First-principles data

r2SCAN run on P2 Pt2 Sr1 Y1 (P-3m1, trigonal) finished: second-order elastic constant C11 = 222 GPa, second-order elastic constant C12 = 127 GPa, second-order elastic constant C13 = 53.1 GPa, second-order elastic constant C33 = 144 GPa, second-order elastic constant C44 = 42.2 GPa, second-order elastic constant C14 = 4.0 GPa
r²SCAN+U+rVV10 run on Co1 F2 O2 (P2/c, monoclinic) finished: second-order elastic constant C46 = -1.5 GPa
r2SCAN run on La4 Mg7 Si6 (C2/m, monoclinic) finished: second-order elastic constant C44 = 50.5 GPa, second-order elastic constant C55 = 41.0 GPa, second-order elastic constant C66 = 53.5 GPa, second-order elastic constant C15 = 11.5 GPa, second-order elastic constant C25 = -5.7 GPa, second-order elastic constant C35 = -0.4 GPa
r2SCAN run on Pd6AuZn2 (Fmmm) finished: second-order elastic constant C11 = 217 GPa, second-order elastic constant C12 = 163 GPa, second-order elastic constant C13 = 118 GPa, second-order elastic constant C22 = 192 GPa, second-order elastic constant C23 = 161 GPa, second-order elastic constant C33 = 221 GPa
r2SCAN run on Ba3 Pd4 Sn4 (Immm, orthorhombic) finished: second-order elastic constant C44 = 26.5 GPa, second-order elastic constant C55 = 9.0 GPa, second-order elastic constant C66 = 18.7 GPa
r2SCAN run on Ba2 F10 Zn3 (C2/m, monoclinic) finished: second-order elastic constant C11 = 139 GPa, second-order elastic constant C12 = 57.5 GPa, second-order elastic constant C13 = 55.9 GPa, second-order elastic constant C22 = 118 GPa, second-order elastic constant C23 = 61.0 GPa, second-order elastic constant C33 = 93.7 GPa
r2SCAN run on RuTa2O7F (Cmmm) finished: second-order elastic constant C44 = 73.7 GPa, second-order elastic constant C55 = 69.8 GPa, second-order elastic constant C66 = 131 GPa
r²SCAN+rVV10 run on Hg4 Te5 Zn1 (R3m, rhombohedral) finished: second-order elastic constant C11 = 67.0 GPa, second-order elastic constant C12 = 33.8 GPa, second-order elastic constant C13 = 30.9 GPa, second-order elastic constant C33 = 75.2 GPa, second-order elastic constant C44 = 12.7 GPa, second-order elastic constant C14 = -6.0 GPa
r2SCAN run on As1 P2 Sc6 Te3 (C2/m, monoclinic) finished: second-order elastic constant C46 = 15.8 GPa
r2SCAN run on Y4Ni3Ag (Pmm2) finished: second-order elastic constant C44 = 31.6 GPa, second-order elastic constant C55 = 24.9 GPa, second-order elastic constant C66 = 29.1 GPa
r2SCAN run on Au6 Cu1 Zn5 (Cmmm, orthorhombic) finished: second-order elastic constant C11 = 198 GPa, second-order elastic constant C12 = 85.2 GPa, second-order elastic constant C13 = 139 GPa, second-order elastic constant C22 = 195 GPa, second-order elastic constant C23 = 135 GPa, second-order elastic constant C33 = 142 GPa
r²SCAN+rVV10 run on C9H6DyN3O7 (P-1) finished: second-order elastic constant C45 = 1.7 GPa, second-order elastic constant C46 = 3.9 GPa, second-order elastic constant C56 = 0.4 GPa
r2SCAN run on Pt8 V1 (I4/mmm, tetragonal) finished: second-order elastic constant C11 = 384 GPa, second-order elastic constant C12 = 197 GPa, second-order elastic constant C13 = 234 GPa, second-order elastic constant C33 = 363 GPa, second-order elastic constant C44 = 115 GPa, second-order elastic constant C66 = 72.9 GPa
r2SCAN run on Cd1 Dy4 Rh1 (F-43m, cubic) finished: second-order elastic constant C11 = 103 GPa, second-order elastic constant C12 = 43.6 GPa, second-order elastic constant C44 = 28.9 GPa
r2SCAN run on Ag2PbO2 (C2/c) finished: second-order elastic constant C46 = -2.2 GPa
r2SCAN run on In4Ga (P-1) finished: second-order elastic constant C45 = 1.0 GPa, second-order elastic constant C46 = -0.3 GPa, second-order elastic constant C56 = 0.5 GPa
r²SCAN+rVV10 run on C18H32CuN2O8P2 (P-1) finished: second-order elastic constant C24 = -0.4 GPa, second-order elastic constant C25 = -0.7 GPa, second-order elastic constant C26 = -7.7 GPa, second-order elastic constant C34 = 6.2 GPa, second-order elastic constant C35 = -26.9 GPa, second-order elastic constant C36 = -4.0 GPa
r2SCAN run on In1 Rh3 Sn2 Y3 (Amm2, orthorhombic) finished: second-order elastic constant C11 = 124 GPa, second-order elastic constant C12 = 98.3 GPa, second-order elastic constant C13 = 98.5 GPa, second-order elastic constant C22 = 153 GPa, second-order elastic constant C23 = 90.7 GPa, second-order elastic constant C33 = 158 GPa
r2SCAN run on Ca2 In2 Zn1 (Amm2, orthorhombic) finished: second-order elastic constant C11 = 44.7 GPa, second-order elastic constant C12 = 26.5 GPa, second-order elastic constant C13 = 29.7 GPa, second-order elastic constant C22 = 90.6 GPa, second-order elastic constant C23 = 32.8 GPa, second-order elastic constant C33 = 61.1 GPa
r²SCAN+rVV10 run on CuTeSeCl (P21/c) finished: second-order elastic constant C44 = 12.9 GPa, second-order elastic constant C55 = 8.7 GPa, second-order elastic constant C66 = 26.9 GPa, second-order elastic constant C15 = 0.7 GPa, second-order elastic constant C25 = 0.8 GPa, second-order elastic constant C35 = -1.5 GPa
r2SCAN run on Ba8 In1 Pd1 Pt2 (P2/m, monoclinic) finished: second-order elastic constant C46 = 3.3 GPa
r2SCAN run on Ni2 Si1 Ti1 (P63/mmc, hexagonal) finished: second-order elastic constant C11 = 371 GPa, second-order elastic constant C12 = 149 GPa, second-order elastic constant C13 = 105 GPa, second-order elastic constant C33 = 347 GPa, second-order elastic constant C44 = 87.7 GPa
r2SCAN run on Al3 Au6 La1 (P1, triclinic) finished: second-order elastic constant C44 = 35.4 GPa, second-order elastic constant C55 = 29.2 GPa, second-order elastic constant C66 = 23.6 GPa, second-order elastic constant C14 = 9.0 GPa, second-order elastic constant C15 = -18.2 GPa, second-order elastic constant C16 = 3.8 GPa
r²SCAN+rVV10 run on Ag3 Bi4 La3 (I-43d, cubic) finished: second-order elastic constant C11 = 109 GPa, second-order elastic constant C12 = 44.2 GPa, second-order elastic constant C44 = 38.6 GPa